Computed values

According to r2SCAN+rVV10, Bi3Na3S8Zr (space group R-3m, rhombohedral) (remark: doubtful: it includes the strain energy of another functional's geometry) has an E_f of -1.13 eV per atom. According to r2SCAN, TlSe-type KInS2 (space group I4/mcm) has an E_f of -1.16 eV per atom. According to LDA, spinel Cr2CuSe4 has an E_f of -0.36 eV per atom. According to LAK, Ba3Fe2O9Pb (space group P-3m1, trigonal) (remark: doubtful: it includes the strain energy of another functional's geometry) has an E_f of -2.14 eV per atom. At the r2SCAN+rVV10 level, As2Se3 (space group Pnma) (remark: doubtful: it includes the strain energy of another functional's geometry) shows an E_f of -0.10 eV per atom. When As2Se3 (phase not stated) is measured, the formation enthalpy is -0.2127 eV/atom. According to MACE-MPA-0 (machine-learned potential), In2Mg3Zn (space group P4/mmm, tetragonal) has an E_f of -0.09 eV per atom. At the rVV10 level, Ge6SSeTe4 (space group P3m1, trigonal) shows an E_f of -0.18 eV per atom. According to HSE06+D3(BJ), NbS8SnTi2 (space group C2, monoclinic) (remark: doubtful: it includes the strain energy of another functional's geometry) has an E_f of -1.16 eV per atom. At the r2SCAN+SOC level, BaMg3 (space group Fm-3m, cubic) (remark: doubtful: it includes the strain energy of another functional's geometry) shows an E_f of -0.01 eV per atom. At the MACE-MPA-0 (machine-learned potential) level, KSr2BiO5 (space group Immm) shows an E_f of -2.06 eV per atom. According to OFR2, CuGe2Mg2Ni (space group Ibam, orthorhombic) (remark: doubtful: it includes the strain energy of another functional's geometry) has an E_f of -0.26 eV per atom. At the SevenNet-l3i5 (machine-learned potential) level, CsCl-type AlY shows an E_f of -0.44 eV per atom. At the HSE06 level, Mg2Pd (space group I4/mcm) (remark: doubtful: it includes the strain energy of another functional's geometry) shows an E_f of -0.63 eV per atom. According to LDA, Mg2Zn4Se4STe (space group Cm) (remark: doubtful: it includes the strain energy of another functional's geometry) has an E_f of -0.76 eV per atom. According to LDA, Al5Co2 (space group P6_3/mmc, hexagonal) (remark: doubtful: it includes the strain energy of another functional's geometry) has an E_f of -0.48 eV per atom. In experiments on it, the formation enthalpy is -70 kcal/mol (298 K). At the SevenNet-0 (machine-learned potential) level, a 2D slab of NbSe4Sn (space group C2/m, monoclinic) (1 layer) (remark: doubtful: it includes the strain energy of another functional's geometry) shows an E_f of -0.59 eV per atom. According to optB88-vdW, GaLa3Si (space group P2_1/m, monoclinic) (remark: doubtful: it includes the strain energy of another functional's geometry) has an E_f of -0.47 eV per atom. At the r2SCAN level, cotunnite-type CaH2 (space group Pnma) shows an E_f of -0.67 eV per atom. As measured, CaH2 (Pnma) has a formation enthalpy of -186.2 kJ/mol (298 K). According to LAK, Ge2MoV2 (space group P4/mbm, tetragonal) (remark: doubtful: it includes the strain energy of another functional's geometry) has an E_f of -0.15 eV per atom. According to r2SCAN+rVV10, alpha-quartz SiO2 (space group P3221) (remark: doubtful: it includes the strain energy of another functional's geometry) has an E_f of -3.09 eV per atom. Experiment gives it a formation enthalpy of -911 kJ/mol (α quartz, 298.15 K). According to LAK, Na2Pb2S3 (space group C2/m) (remark: doubtful: it includes the strain energy of another functional's geometry) has an E_f of -1.00 eV per atom. According to PBEsol, Ti2Co3Ir3 (space group R-3m) has an E_f of -0.48 eV per atom. At the HSE06 level, AlCuNiZr (space group P-6m2, hexagonal) (remark: doubtful: it includes the strain energy of another functional's geometry) shows an E_f of -0.50 eV per atom. According to r2SCAN, CrN6Ta2W3 (space group C2/m, monoclinic) has an E_f of -0.57 eV per atom.